DFT results

| Crystal | System | Method | Remark | Result |
|---|---|---|---|---|
| bare Cu(111) | surface Cu atom (bonded to 9 Cu, and to C of the adsorbate; 0.1 Å above the adsorbate-free surface's top heavy atom) beside intact adsorbed CF3, coverage 1.14 per nm² | r2SCAN on r2SCAN+rVV10 geometries | - | atoms-in-molecules (AIM) charge on Cu in the ground state 0.10 e; Q$_{Bader}$ of Cu (final state, incl. core-hole charge) 0.59 e |
| InGaZnO$_{4}$ with an amorphous structure | O atom (neighbours Ga at 1.84 Å (which has 4 O), Zn at 1.89 Å (4 O), Zn at 1.89 Å (4 O); 2.3 Å from the defect) at an O vacancy holding one H (charge -1; as H on metal; the missing O was bonded to 1 In, 1 Ga and 2 Zn; nearest metals Ga at 1.7 Å, Zn at 2.0 Å, Zn at 2.4 Å, In at 3.1 Å and Ga at 3.2 Å) | DFT-r2SCAN | such values missed their lab check; a learned potential made the glass; it may ionize in a larger cell; metals trap two of the electrons, and in HSE06 such forms are almost never as stable as charge +1; the sign means little, as η is near 1 | C_Q(¹⁷O) -3.72 MHz; EFG asymmetry parameter η 1 |
| NO adsorbed on the clean RuAl(110) surface | coverage 1.00 per nm², reacted: split into N (on Al and Ru) and O (on Al and Ru), 1 N-O bond opened | rev-vdW-DF2 | the same calculation in r2SCAN+rVV10 missed its lab check; other products may be lower | energy of reactive adsorption from the gas phase, negative for exothermic adsorption -4.90 eV |
| indium phosphide (InP) | gold substitutional on indium ($\mathrm{Au_{In}}$), neutral, 2 unpaired electrons | r2SCAN + T-matrix and Boltzmann transport | this method missed its lab check; leaves out scattering by the defect's spin or reorientation; sensitive to a small gap between the defect's levels | lattice heat conductivity for 1 × 10¹⁷ defects per cubic centimetre at 300 K 63.2 W m-1 K-1; 300 K lattice thermal conductivity at a defect density of 1E18 cm-3 56.0 W m-1 K-1; phononic thermal conductivity at 300 K with 1 × 10¹⁹ defects per cubic centimetre 34.0 W m-1 K-1; k$_{ph}$ (300 K, defect conc. 1e20 cm⁻³) 12.8 W m-1 K-1 |
| Co(CH$_{2}$CHCH$_{2}$)(CO)$_{3}$(a) → Co(CO)$_{3}$(a) + CH$_{2}$CHCH$_{2}$(a), CoSi(100), Co/Si termination | - | optB88-vdW//rev-vdW-DF2 | this method puts whole depositions too far uphill | reaction energy for separately adsorbed reactants and products -1.68 eV |
| thermal ALD of NiSi on Ni/Si-terminated NiSi(111) from Ni(dmap)2, then Si2Cl6, then H2 | doses: 10 Pa for 2 s then 100 Pa for 10 s then 100 Pa for 10 s, with 5 s purges, dmap: 1-dimethylamino-2-propoxide | a mean-field microkinetic model on rev-vdW-DF2 (worse than guessing on published processes) | this model missed its lab check; the precursor already loosens a ligand as it lands; the model has no sink for the precursor's carbon, so any that stays limits growth; saturation is unsure, as dense layers rebuild the surface; self-limited growth, off the film's composition | net Ni growth per cycle at 400 °C 3.5 atoms/nm²; net Si growth per cycle at 400 °C 0.00 atoms/nm² |
| surface decomposition of CH$_{3}$CCH* to CH$_{2}$CCH* + H* on the Al termination of θ-CuAl$_{2}$(001) | - | rev-vdW-DF2 | this method missed its lab check | activation barrier relative to the adsorbed reactant 1.14 eV; E$_{TS}$ relative to the gas-phase reactant -1.07 eV |
| (111) surface of TiN with a full oxygen overlayer where the next nitrogen layer would lie and hydrogen on every third oxygen atom | F atom (bonded to Ti of the surface; one of 2 alike) of reacted F2 (split into 2 × F (on Ti)), coverage 1.08 per nm² | PBEsol ΔSCF on r2SCAN+rVV10 geometries | its lab check passed, but had no case like this; an idealized termination; other products may be lower | F 1s core-level binding energy relative to E$_{F}$ (calibrated against one experimental peak) 684.71 eV |
| gaseous Al(allyl)Me2⁻ | doublet, anion of: (allyl)dimethylaluminium | ωB97X-D3(BJ) | the ion is at best metastable | length of the shortest bond between central Al and ligand C 2.007 Å; center-to-ligand d$_{max}$(Al–C) 2.307 Å; C–Al–C interatomic angle 111 degrees; smallest C-Al-allyl angle 116 degrees; largest C-Al-allyl angle 133 degrees |
| gaseous AlBr3(py)⁺ | doublet, cation of: tribromo(pyridine)aluminium | ωB97X-D3(BJ) | - | length of the shortest bond between central Al and ligand Br 2.203 Å; center-to-ligand d$_{max}$(Al–Br) 2.333 Å; Al–N interatomic distance 1.916 Å; narrowest Br–Al–Br angle 76 degrees; widest angle at aluminum between two Al–Br bonds 122 degrees; narrowest Br–Al–N angle 109 degrees |
| isolated neutral Mg–Pd atom pair | lowest electronic state found, classical scattering by the repulsive part of the potential, by centre-of-mass energy | scalar-relativistic CCSD(T) | not checked against measurements; less sure, as one determinant describes the pair poorly | cross section for momentum transfer at an energy of 1000 eV 1.05 Å²; cross section for momentum transfer at an energy of 3000 eV 0.503 Å² |
| reaction H2* + Cl* → HCl* + H* on Si-terminated TiSi(210) (axes b < c < a) | - | rev-vdW-DF2 | this method missed its lab check | E$_{a}$ relative to separately adsorbed reactants 1.37 eV |